Relaxed structures from a DFT study of interstitial H in amorphous In-Hf oxide (In:Hf = 5:1)

They can include metastable forms and reference structures, such as a clean host or a free molecule. Learned potentials proposed many of the starting structures, and made any amorphous part.

A periodic cell (HHf10In50O95, charge -1), relaxed in r2SCAN:
156
Lattice="12.7366 0 0 0 12.7366 0 0 0 12.7366" pbc="T T T"
O 4.864 11.179 0.091
In 9.158 0.576 0.274
O 1.782 1.937 0.284
O 5.842 4.269 0.305
In 4.716 8.512 0.353
O 0.536 11.51 0.467
In 9.968 3.99 0.553
In 7.101 5.967 0.673
O 11.296 6.019 0.849
O 8.877 7.152 0.81
In 8.501 9.209 0.829
O 2.888 9.357 0.798
In 3.42 5.033 0.862
O 4.982 6.582 0.935
O 10.156 11.665 1.032
In 6.755 2.698 1.214
O 5.155 1.175 1.331
O 1.208 4.62 1.299
In 1.348 7.965 1.408
Hf 6.138 12.171 1.381
In 0.163 2.723 1.478
O 8.279 4.357 1.698
O 7.723 0.813 1.907
In 3.112 1.465 1.927
O 2.806 12.047 1.926
O 10.871 2.706 2.026
O 7.649 10.729 2.088
O 10.112 9.074 2.278
O 3.501 3.534 2.366
O 2.799 6.624 2.446
In 0.682 11.784 2.549
O 5.053 8.933 2.593
O 0.895 1.126 2.662
In 10.656 7.059 2.659
In 3.416 10.244 2.845
O 6.906 6.238 2.914
O 1.318 9.688 2.902
Hf 9.626 10.992 2.9
O 0.091 7.174 3.029
In 4.939 6.896 3.227
O 5.343 11.592 3.181
O 6.561 3.135 3.361
In 1.359 5.346 3.367
O 11.641 10.946 3.515
O 0.318 3.494 3.672
Hf 7.963 4.756 3.816
O 9.973 5.449 3.813
In 7.914 1.338 3.989
In 6.468 9.866 4.002
O 9.547 12.698 4.01
In 4.622 3.293 4.129
In 11.008 3.258 4.119
O 3.428 1.451 4.181
In 12.661 9.062 4.301
O 9.005 2.997 4.404
O 8.495 10.058 4.416
O 4.444 5.379 4.518
In 1.21 1.724 4.671
O 10.949 8.011 4.808
O 3.257 10.568 4.904
O 0.794 12.326 4.888
O 5.737 8.046 5.083
In 11.339 12.397 5.138
In 4.619 12.461 5.05
O 6.401 0.88 5.302
O 1.827 4.996 5.358
O 11.798 1.609 5.59
O 8.689 7.229 5.609
O 7.284 4.869 5.745
Hf 9.472 9.121 5.864
O 5.716 10.727 5.86
O 11.231 4.257 6.014
In 10.472 6.193 5.975
O 10.673 10.792 6.234
O 4.482 3.469 6.291
O 3.006 7.464 6.275
In 4.27 9.149 6.254
O 0.479 9.538 6.262
Hf 3.593 5.538 6.367
In 1.848 11.333 6.401
In 6.887 6.881 6.513
O 1.478 2.334 6.718
O 3.409 0.025 6.777
In 0.547 4.429 6.961
O 12.62 6.468 7.191
O 7.962 9.319 7.199
In 7.157 0.601 7.315
In 3.49 2.012 7.395
O 8.13 2.466 7.393
In 6.389 3.767 7.362
O 5.326 5.849 7.482
In 1.409 8.038 7.527
O 10.39 8.319 7.612
In 10.043 3.298 7.655
O 2.717 9.893 7.671
In 12.626 1.375 7.766
In 11.788 10.217 7.942
In 6.524 10.732 7.886
O 2.41 4.933 7.952
O 0.46 11.999 8.03
O 9.856 5.492 8.105
O 5.539 1.698 8.164
O 5.25 8.933 8.207
O 10.672 1.131 8.441
O 12.073 3.386 8.418
O 7.599 7.064 8.645
In 11.432 6.851 8.866
Hf 8.852 8.847 8.994
O 9.944 10.548 8.952
O 12.683 8.697 9.054
O 6.991 4.139 9.449
O 3.258 2.238 9.473
O 2.364 7.623 9.455
In 3.61 9.659 9.498
In 5.763 7.268 9.664
O 9.549 3.467 9.818
O 5.061 11.441 9.815
In 10.19 12.377 9.809
O 8.091 0.297 9.889
Hf 8.582 5.508 9.925
O 7.415 9.929 9.86
In 4.698 0.764 9.998
O 0.489 1.451 10.046
In 2.528 5.551 9.958
O 9.698 7.374 10.146
O 4.502 5.791 10.245
In 0.995 12.107 10.169
In 7.889 2.334 10.379
In 11.431 2.599 10.426
O 1.081 4.198 10.637
O 11.905 11.284 10.575
H 7.729 12.63 10.715
O 12.128 6.634 10.846
O 2.012 10.261 10.796
In 0.951 8.311 10.946
In 5.401 4.122 11.024
O 4.86 8.842 10.961
O 2.779 0.194 11.119
O 5.915 2.038 11.086
Hf 2.071 2.446 11.111
O 7.071 6.216 11.185
Hf 6.245 10.556 11.337
O 10.453 0.924 11.417
O 9.605 5.358 11.659
O 3.403 3.886 11.797
O 9.93 9.265 12.033
Hf 10.457 7.24 12.109
O 11.819 3.448 12.308
In 0.24 5.292 12.298
O 1.863 6.766 12.28
O 7.36 12.011 12.282
O 8.412 2.482 12.482
In 11.564 10.553 12.524
O 6.702 9.074 12.64
In 2.647 11.35 12.632
O 12.48 8.588 12.716

A periodic cell (HHf10In50O95, charge -1), relaxed in HSE06:
156
Lattice="12.7366 0 0 0 12.7366 0 0 0 12.7366" pbc="T T T"
O 4.858 11.194 0.095
In 9.126 0.529 0.251
O 1.785 1.958 0.292
O 5.921 4.255 0.256
In 4.72 8.5 0.371
In 9.972 3.977 0.543
O 0.544 11.497 0.483
In 7.103 5.952 0.669
O 11.284 6.038 0.847
O 8.841 7.155 0.787
In 8.492 9.203 0.82
O 2.907 9.356 0.817
In 3.371 5.045 0.863
O 4.969 6.562 0.925
O 10.157 11.653 1.031
In 6.761 2.688 1.218
O 5.166 1.167 1.334
O 1.184 4.63 1.307
In 1.349 7.978 1.409
Hf 6.139 12.16 1.39
In 0.181 2.732 1.489
O 8.297 4.348 1.692
O 7.723 0.802 1.909
In 3.123 1.458 1.916
O 2.81 12.04 1.928
O 10.914 2.768 2.034
O 7.661 10.723 2.08
O 3.53 3.523 2.324
O 10.091 9.049 2.284
O 2.783 6.614 2.442
In 0.692 11.781 2.547
O 5.045 8.915 2.621
O 0.897 1.119 2.662
In 10.67 7.06 2.668
O 6.889 6.206 2.904
O 1.323 9.687 2.916
In 3.417 10.242 2.856
Hf 9.623 10.971 2.894
O 0.089 7.186 3.029
In 4.939 6.879 3.219
O 5.348 11.57 3.19
O 6.558 3.117 3.355
In 1.336 5.365 3.373
O 11.648 10.938 3.506
O 0.338 3.49 3.694
Hf 7.97 4.731 3.793
O 9.962 5.475 3.823
In 7.931 1.32 3.983
In 6.46 9.85 4.026
O 9.55 12.674 4.009
In 4.617 3.294 4.099
In 11.027 3.254 4.131
O 3.436 1.451 4.157
In 12.661 9.07 4.308
O 9.022 2.979 4.356
O 8.486 10.035 4.411
O 4.414 5.37 4.494
In 1.217 1.705 4.665
O 10.961 8.012 4.828
O 3.266 10.555 4.913
O 0.797 12.317 4.892
In 4.632 12.455 5.047
O 5.736 8.033 5.104
In 11.346 12.387 5.119
O 6.434 0.837 5.291
O 1.793 5.046 5.362
O 11.8 1.591 5.578
O 7.302 4.858 5.725
O 8.693 7.246 5.655
Hf 9.479 9.13 5.874
O 5.709 10.713 5.868
O 11.213 4.265 6.018
In 10.455 6.191 5.976
O 10.693 10.797 6.234
O 4.472 3.452 6.256
O 3.022 7.458 6.325
In 4.274 9.141 6.273
O 0.492 9.534 6.262
Hf 3.586 5.523 6.351
In 1.859 11.331 6.4
In 6.884 6.849 6.502
O 3.405 0.041 6.742
O 1.47 2.329 6.703
In 0.538 4.436 6.962
O 12.628 6.465 7.231
O 7.987 9.373 7.213
In 7.14 0.621 7.321
In 6.388 3.766 7.347
In 3.48 2.02 7.381
O 8.133 2.474 7.369
O 5.339 5.791 7.436
In 1.408 8.043 7.536
O 10.391 8.335 7.624
In 10.038 3.31 7.677
O 2.719 9.898 7.678
In 12.626 1.38 7.76
O 2.415 4.901 7.936
In 11.796 10.22 7.938
In 6.524 10.744 7.885
O 0.468 12.008 8.039
O 5.525 1.723 8.145
O 9.857 5.498 8.115
O 5.246 8.951 8.23
O 12.073 3.379 8.404
O 10.692 1.137 8.464
O 7.58 7.083 8.634
In 11.424 6.872 8.872
Hf 8.849 8.867 8.997
O 9.968 10.553 8.968
O 12.686 8.71 9.054
O 3.237 2.21 9.46
O 7 4.139 9.452
O 2.342 7.616 9.468
In 3.604 9.668 9.505
In 5.779 7.296 9.706
O 9.549 3.458 9.823
O 5.042 11.46 9.829
In 10.2 12.381 9.809
O 8.107 0.325 9.886
Hf 8.569 5.52 9.918
In 2.544 5.554 9.918
O 7.411 9.94 9.873
In 4.689 0.773 9.985
O 0.486 1.466 10.061
O 9.684 7.38 10.143
O 4.516 5.784 10.192
In 0.994 12.12 10.178
In 7.888 2.346 10.406
In 11.417 2.573 10.427
O 1.118 4.228 10.648
O 11.913 11.313 10.602
H 7.725 12.638 10.684
O 2.014 10.262 10.797
O 12.111 6.647 10.851
In 5.398 4.129 11.013
In 0.943 8.311 10.95
O 4.846 8.849 10.973
O 2.76 0.193 11.131
O 5.904 2.046 11.05
Hf 2.073 2.457 11.114
O 7.07 6.254 11.173
Hf 6.22 10.564 11.34
O 10.437 0.912 11.423
O 9.582 5.353 11.659
O 3.422 3.891 11.808
Hf 10.432 7.229 12.111
O 9.938 9.259 12.055
O 11.816 3.461 12.285
In 0.232 5.302 12.291
O 1.837 6.776 12.31
O 7.35 12.012 12.279
O 8.416 2.452 12.495
In 11.573 10.553 12.528
In 2.643 11.341 12.637
O 12.507 8.616 12.715
O 6.681 9.098 12.659

A periodic cell (Hf10In50O95), relaxed in r2SCAN:
155
Lattice="12.7366 0 0 0 12.7366 0 0 0 12.7366" pbc="T T T"
O 4.849 11.175 0.091
In 9 0.461 0.177
O 5.994 4.239 0.193
O 1.777 1.868 0.297
In 4.701 8.475 0.394
O 0.539 11.483 0.466
In 9.995 3.98 0.593
In 7.145 5.966 0.654
O 11.342 5.981 0.848
O 2.881 9.347 0.815
In 3.385 5.058 0.86
O 8.956 7.133 0.894
In 8.504 9.175 0.889
O 4.998 6.534 0.953
O 10.175 11.735 1.014
O 5.168 1.184 1.346
In 6.781 2.72 1.272
O 1.205 4.58 1.304
In 1.345 7.967 1.42
Hf 6.103 12.157 1.424
In 0.19 2.692 1.503
O 8.31 4.386 1.751
O 7.699 0.785 1.924
In 3.139 1.478 1.945
O 2.839 12.043 1.938
O 10.932 2.781 2.082
O 7.655 10.73 2.126
O 10.113 9.126 2.323
O 3.546 3.552 2.37
O 2.8 6.625 2.461
In 0.7 11.785 2.54
In 10.651 7.085 2.648
O 5.061 8.95 2.616
O 0.94 1.119 2.697
O 6.931 6.289 2.911
O 1.349 9.704 2.938
In 3.429 10.249 2.891
Hf 9.638 11.052 2.889
O 0.087 7.188 3.03
In 4.96 6.915 3.219
O 5.366 11.597 3.278
O 6.597 3.156 3.405
In 1.358 5.356 3.374
O 11.66 10.973 3.522
O 0.381 3.493 3.717
Hf 7.998 4.827 3.831
O 9.998 5.502 3.842
In 8.013 1.399 3.931
O 9.621 0.021 4.005
In 4.648 3.336 4.145
In 6.5 9.929 4.059
O 3.489 1.478 4.212
In 11.057 3.323 4.15
In 12.674 9.078 4.301
O 9.048 3.059 4.459
O 4.51 5.419 4.545
O 8.512 10.192 4.476
In 1.264 1.725 4.7
O 10.958 8.072 4.815
O 0.833 12.33 4.92
O 3.35 10.599 4.966
O 5.768 8.182 5.125
In 11.39 12.421 5.139
In 4.638 12.498 5.137
O 6.53 0.811 5.254
O 1.882 5.042 5.363
O 8.676 7.317 5.545
O 11.846 1.637 5.613
O 7.309 4.995 5.747
Hf 9.481 9.179 5.873
O 11.29 4.354 6.012
In 10.46 6.279 5.994
O 5.78 10.891 6.147
O 4.576 3.5 6.334
O 3.077 7.502 6.309
In 4.321 9.214 6.343
O 0.537 9.53 6.264
O 10.687 10.851 6.284
Hf 3.627 5.576 6.371
In 1.88 11.348 6.441
In 6.912 6.996 6.533
O 1.52 2.37 6.738
O 3.37 0.093 6.807
In 0.598 4.445 6.954
In 7.225 0.882 7.172
O 12.728 6.476 7.239
O 7.993 9.33 7.248
In 3.517 2.084 7.448
O 8.154 2.695 7.362
In 6.437 3.98 7.401
O 5.356 5.918 7.515
In 10.103 3.391 7.621
In 1.471 8.034 7.556
O 10.423 8.231 7.556
In 12.659 1.379 7.746
O 2.747 9.913 7.728
In 11.867 10.143 7.875
O 2.483 4.899 7.954
O 0.447 11.985 8.049
O 5.519 1.537 8.143
O 9.888 5.513 8.106
In 6.544 10.633 8.115
O 5.26 8.846 8.286
O 10.681 1.192 8.397
O 12.112 3.4 8.407
O 7.889 12.265 8.516
O 7.633 7.016 8.643
In 11.498 6.818 8.876
Hf 8.896 8.748 9.017
O 10.118 10.327 9.03
O 12.728 8.686 9.085
In 9.916 12.279 9.417
O 6.993 4.122 9.531
O 2.41 7.602 9.495
O 3.388 2.305 9.552
In 3.601 9.605 9.566
In 5.792 7.219 9.732
O 9.566 3.501 9.809
O 5.144 11.352 9.775
In 2.58 5.527 9.95
In 4.717 0.667 9.961
O 0.487 1.458 10.041
Hf 8.603 5.5 9.957
O 7.477 9.79 9.968
O 9.782 7.322 10.155
In 0.906 12.086 10.199
In 11.383 2.524 10.338
O 4.549 5.704 10.315
In 8.002 2.296 10.493
O 1.155 4.182 10.66
O 11.709 11.645 10.697
O 1.959 10.251 10.812
O 9.586 0.891 10.922
O 12.174 6.593 10.864
O 6.046 1.865 11.03
In 5.353 3.926 10.998
In 0.974 8.258 10.984
O 4.861 8.817 11.02
O 2.783 0.16 11.062
Hf 2.089 2.4 11.136
O 7.176 6.359 11.199
Hf 6.284 10.514 11.406
O 9.603 5.343 11.707
O 3.443 3.767 11.906
Hf 10.493 7.221 12.13
O 9.923 9.23 12.08
O 11.788 3.307 12.252
In 0.241 5.219 12.291
O 1.882 6.721 12.332
O 7.319 11.956 12.366
In 11.534 10.57 12.483
O 8.473 2.488 12.608
In 2.643 11.338 12.638
O 12.47 8.586 12.712
O 6.696 9.047 12.724
